First-principles data

We ran PBEsol on HSE06 geometries on the point defect C_{O} in c-indium oxide (charge +3, spin 1/2, about C1 symmetry, nucleus: In with 3 O at 2.01 to 2.32 Å and 1 C at 2.12 Å, with the most spin) (remark: this charge is never the stable one; the isotropic part lacks core polarization) and found that its isotropic ¹¹⁵In hyperfine coupling a is 790 MHz and its axial ¹¹⁵In hyperfine coupling b (A∥ = a + 2b) is 54.2 MHz.